Simulation summary

crystal; symmetry; method; volume [Å³/atom]
rhombohedral LaScAu₄Al₂; No. 166; DFT-r2SCAN; 20.1
KCdSnBr5; C2/c; r²SCAN+rVV10; 35.6